Simulation summary

Be2SnSiP4 (I-4), Au_{Be} defect (site 1 of 2), 1 in 10; AM05 (remark: doubtful: the moment doesn't fit the electron count, so bands are partly filled on this k-mesh); net spin magnetic moment per cell 0.777 Bohr magnetons; maximum local spin moment 0.111 Bohr magnetons
SrPt2Ge (P6_3/mmc), (10-10) slab, 11.3 Å film; r²SCAN; specific surface energy 1.35 J/m²